{"compound": "pristine (111) facet of bixbyite-phase Y2O3", "system": "etch step *Y + *OH + HF(g) → *Y-F + H2O(g) (HF turning OH into H2O; once the site has reacted with 1 HF), computational cell spanning 1.94 nm² in the surface plane", "method": "RPBE//r2SCAN+rVV10", "remark": "not checked against measurements", "reactant adsorption energy (negative if bound) [eV]": -0.76, "overall reaction energy (isolated reactants to isolated products) [eV]": -0.62, "energy of the adsorbed products relative to the separated reactants [eV]": -1.02, "desorption energy E_des of the volatile product [eV]": 0.41}
{"compound": "α-cristobalite SiO2(101) with 4.9 NH2 per nm²", "system": "etch step (*O)2SiF2 + HCl(g) → (*O)SiClF2 + *OH (HCl breaking the Si-O back bond; once the site has reacted with 1 HF), computational cell spanning 1.63 nm² in the surface plane", "method": "r2SCAN+rVV10", "remark": "not checked against measurements; a proton is already shared or passed in the adsorbed state; the surface is metastable, as it has a lower form", "reactant adsorption energy (negative if bound) [eV]": -0.70}
{"compound": "hydroxylated α-Al2O3(0001), with 15.3 bridging OH per nm²", "system": "reaction O-H* + SiF4 → O-SiF3* + HF (first ligand exchange), 1.37 nm² cell", "method": "HSE06-D3(BJ)//r2SCAN+rVV10", "remark": "not checked against measurements; includes a rearrangement of the surface", "reactant adsorption energy (negative if bound) [eV]": -0.84}
{"compound": "(0001)-oriented beta-Si3N4 with surface concentrations of 6.0 NH2/nm2 and 6.0 NH/nm2", "system": "reaction N-AlEt2* + N2H4 → N-AlEt(NHNH2)* + C2H6 (co-reactant's ligand exchange; following N-H* + AlEt3 → N-AlEt2* + C2H6; the grafted Al is bonded to one N and two NH2 of the surface), calculated in a cell of 1.50 square nanometers", "method": "r2SCAN+rVV10", "remark": "not checked against measurements", "reactant adsorption energy (negative if bound) [eV]": -0.56, "overall reaction energy ΔE (isolated reactants → isolated products) [eV]": -0.95, "reaction energy from separated reactants to separated products at the most favorable site found [eV]": -1.54, "ΔE (separated reactants → adsorbed products, before desorption) [eV]": -1.21, "volatile by-product desorption energy [eV]": 0.26}
{"compound": "2×1-reconstructed Ge(100) with OH and H sharing each dimer and no alternation of the OH side along the row", "system": "reaction O-H* + Si2Cl6 → O-Si(SiCl3)Cl2* + HCl (first ligand exchange; SiCl3 = trichlorosilyl), cell cross-section 1.28 nm² parallel to the surface", "method": "ωB97M-V//r2SCAN+rVV10", "remark": "not checked against measurements", "adsorption energy before reaction (negative if bound) [eV]": -0.91, "reaction energy ΔE, separated reactants → separated products [eV]": -0.75, "reaction energy ΔE, separated reactants → adsorbed products (before desorption) [eV]": -1.07, "energy of desorption of the gaseous product [eV]": 0.32}
{"compound": "clean InP(110) surface", "system": "reaction Ga(C2H5)3(g) → Ga(C2H5)2* + C2H5* (dissociative adsorption; Ga(C2H5)2 goes to the P atom and C2H5 to the In atom) at two bonded surface atoms (bare In and bare P), calculated in a cell of 1.47 square nanometers", "method": "HSE06-D3(BJ)//r2SCAN+rVV10", "remark": "not checked against measurements", "reactant adsorption energy (negative if bound) [eV]": -1.69, "reaction energy relative to the separated reactants [eV]": -1.71}
{"compound": "adsorbate-free Rh(111)", "system": "etch step CF4(g) → CF3 (on 1 Rh) + F (on 3 Rh) (CF4 breaking its C-F bond), simulation cell with a 0.99 nm² cross-section parallel to the surface", "method": "RPBE//r2SCAN+rVV10", "remark": "not checked against measurements; its electronic state is in doubt; r2SCAN+rVV10's magnetism here may be an artefact", "adsorption energy before reaction (negative if bound) [eV]": 0.21, "reaction energy from the separated reactants to the product [eV]": 0.57}
{"compound": "F-Si(100) surface (2×1, 1 F on each dimer atom)", "system": "etch step (*Si)2(*SiF)Si• + SF4(g) → (*Si)2(*SiF)SiF + SF3(g) (the dangling bond taking F from SF4), computational cell spanning 1.18 nm² in the surface plane", "method": "HSE06-D3(BJ)//r2SCAN+rVV10", "remark": "not checked against measurements", "reactant adsorption energy (negative if bound) [eV]": -0.24, "energy of the adsorbed products relative to the separated reactants [eV]": -1.69}
{"compound": "Si0.5Ge0.5(100)(2×1) with one Cl per dimer atom", "system": "etch step (*Ge)(*Si)GeCl2 + Cl(g) → (*Ge)GeCl3 + *Si• (Cl• breaking the Ge-Si back bond, from the Ge side; once the site has reacted with 1 Cl2), at a site where one Ge atom starts bonded to Cl at 2.18, Cl at 2.27, Si at 2.44, Ge at 2.53 Å, 1.22 nm² cell", "method": "RPBE//r2SCAN+rVV10", "remark": "not checked against measurements; includes the strain of a crowded layer; one random arrangement of the alloy; without the halogen atom's spin-orbit coupling", "adsorption energy before reaction (negative if bound) [eV]": -0.20}
{"compound": "wurtzite-phase ZnO(10-10) carrying 3.0 terminal OH/nm², 3.0 bridging OH/nm² and 3.0 H2O/nm²", "system": "reaction O-H* + BCl3 → O-BCl2* + HCl (first ligand exchange), cell cross-section 1.34 nm² parallel to the surface", "method": "ωB97M-V//r2SCAN+rVV10", "remark": "not checked against measurements; other bonds change too", "adsorption energy before reaction (negative if bound) [eV]": -1.96, "reaction energy ΔE, separated reactants → separated products [eV]": -0.83}
{"compound": "H-covered (0001) surface of InN", "system": "reaction Ga(CH3)3(g) + H* → Ga(CH3)2* + CH4(g) (exchange with a surface group; the molecule's C atom bonds to the surface group's H atom, and the rest of the molecule stays on the surface) at a surface In atom, H on 3 of every 4 surface atoms, 1.30 nm² slab cell", "method": "r2SCAN+rVV10", "remark": "not checked against measurements", "adsorption energy before reaction (negative if bound) [eV]": -1.06, "reaction energy ΔE, separated reactants → separated products [eV]": -1.62, "reaction energy ΔE, separated reactants → adsorbed products (before desorption) [eV]": -1.74, "energy of desorption of the gaseous product [eV]": 0.12}
{"compound": "bare monoclinic WO3(001)", "system": "reaction ZnEt2 → ZnEt* + Et* (dissociative adsorption), 1.08 nm² cell", "method": "rev-vdW-DF2//r2SCAN+rVV10", "remark": "not checked against measurements; crowded by its periodic images", "adsorption energy before reaction (negative if bound) [eV]": -0.77}
{"compound": "uncovered (110) surface of TiO2 in the rutile structure", "system": "etch step *TiCl + HCl(g) → *TiCl-Cl + H (on 1 O) (HCl splitting its H-Cl bond; once the site has reacted with 1 HCl), simulation cell with a 1.15 nm² cross-section parallel to the surface", "method": "rev-vdW-DF2//r2SCAN+rVV10", "remark": "not checked against measurements; sensitive to the slab's thickness", "adsorption energy before reaction (negative if bound) [eV]": -0.58}
{"compound": "F-terminated β-Ga2O3(010) (11.6 F/nm²)", "system": "ligand transfer F* + BCl3 → Cl* + BFCl2, which hands Cl to a top Ga atom (originally bonded to 3 F and 2 O), simulation cell with a 1.37 nm² cross-section parallel to the surface", "method": "RPBE//r2SCAN+rVV10", "remark": "not checked against measurements; the surface is metastable, as it has a lower form", "adsorption energy before reaction (negative if bound) [eV]": -0.19}
{"compound": "otherwise H-terminated 4H-SiC(0001) with bilayer steps", "system": "reaction Al(CH3)3(g) → Al(CH3)2* + CH3* (dissociative adsorption; Al(CH3)2 goes to the C atom and CH3 to the Si atom) at an atom of a step's edge and a top atom bonded to it (bare C and bare Si), cell cross-section 2.62 nm² parallel to the surface", "method": "rev-vdW-DF2//r2SCAN+rVV10", "remark": "not checked against measurements", "adsorption energy before reaction (negative if bound) [eV]": -0.45}
{"compound": "amorphous HfO2 with 6.7 F per nm²", "system": "etch step *HfF4 + HCl(g) → *HfF4-Cl + H (on 1 O), where Cl is shared with Hf (HCl splitting its H-Cl bond), at a site where one Hf atom starts bonded to O at 1.96, O at 2.03, O at 2.03, F at 2.16, F at 2.18, F at 2.25, F at 2.43 Å, 1.19 nm² cell", "method": "RPBE//r2SCAN+rVV10", "remark": "not checked against measurements; one patch of a glass that a learned potential made; one site of one small amorphous model; the surface is metastable, as it has a lower form", "adsorption energy before reaction (negative if bound) [eV]": -0.18}